Calculated properties

Q: What does r2SCAN+rVV10 give for LiScSi₂O₆ pyroxene(110) surface [#15]?
A: The semilocal electron affinity χ = E_vac − EC is 2.26 eV and the VBM depth below vacuum (semi-local functional) is 7.92 eV.

Task: estimate the r2SCAN+rVV10 result for the (0001) surface of TlErTe2 [R-3m] (remark: 4f levels left out).
Answer: semilocal electron affinity χ = E_vac − EC 2.52 eV and VBM depth below vacuum (semi-local functional) 3.27 eV

Q: What does DFT-r2SCAN give for the (01-12) face of magnesium cyanamide (MgCN₂) [#166]?
A: The semilocal electron affinity χ = E_vac − EC is 1.28 eV and the VBM depth below vacuum (semi-local functional) is 5.64 eV.

Q: What does r2SCAN+rVV10 give for chalcopyrite magnesium silicon arsenide(110) surface?
A: The semilocal electron affinity χ = E_vac − EC is 3.88 eV and the VBM depth below vacuum (semi-local functional) is 5.33 eV.

Q: What does DFT-r2SCAN give for aragonite-type lanthanum borate(101) surface?
A: The semilocal electron affinity χ = E_vac − EC is 0.61 eV and the VBM depth below vacuum (semi-local functional) is 5.86 eV.

Task: estimate the r2SCAN+rVV10 result for CuZn₂GaTe₄(110) surface [#121].
Answer: semilocal electron affinity χ = E_vac − EC 3.83 eV and VBM depth below vacuum (semi-local functional) 5.00 eV

Q: What does r2SCAN+rVV10 give for BaUSi₂O₈(010) surface [#63]?
A: The semilocal electron affinity χ = E_vac − EC is 4.06 eV and the VBM depth below vacuum (semi-local functional) is 6.79 eV.

Q: What does r2SCAN+rVV10 give for MnMo₂Te₄(20-1) surface [#12]?
A: The semilocal electron affinity χ = E_vac − EC is 4.26 eV and the VBM depth below vacuum (semi-local functional) is 4.68 eV.

Q: What does r2SCAN+rVV10 give for InGa₇N₈(001) surface [#8] (remark: from the mean of two faces 0.7 eV apart)?
A: The semilocal electron affinity χ = E_vac − EC is 3.87 eV and the VBM depth below vacuum (semi-local functional) is 5.75 eV.

Q: What does r2SCAN+rVV10 give for Zn₃SeS₂(010) surface [#9]?
A: The semilocal electron affinity χ = E_vac − EC is 3.78 eV and the VBM depth below vacuum (semi-local functional) is 6.16 eV.

Task: estimate the r2SCAN+rVV10 result for the (100) surface of CdGeN2 [Pna21].
Answer: semilocal electron affinity χ = E_vac − EC 4.53 eV and VBM depth below vacuum (semi-local functional) 5.99 eV

Task: estimate the r2SCAN+rVV10 result for Cu₂MgSiSe₂S₂(100) surface [#5].
Answer: semilocal electron affinity χ = E_vac − EC 3.25 eV and VBM depth below vacuum (semi-local functional) 4.96 eV

Task: estimate the r2SCAN+rVV10 result for KTl₄Se₂I(001) surface [#140].
Answer: semilocal electron affinity χ = E_vac − EC 3.84 eV and VBM depth below vacuum (semi-local functional) 4.41 eV

Q: What does r2SCAN+rVV10 give for AlSiO₃(10-10) surface [#162]?
A: The semilocal electron affinity χ = E_vac − EC is 0.45 eV and the VBM depth below vacuum (semi-local functional) is 6.28 eV.

Task: estimate the r2SCAN+rVV10 result for the (0001) surface of Er2SnI2 [R-3m] (remark: 4f levels left out).
Answer: semilocal electron affinity χ = E_vac − EC 4.00 eV and VBM depth below vacuum (semi-local functional) 4.06 eV

Q: What does r2SCAN+rVV10 give for the (010) surface of CuGaTeS [Cc]?
A: The semilocal electron affinity χ = E_vac − EC is 4.03 eV and the VBM depth below vacuum (semi-local functional) is 4.99 eV.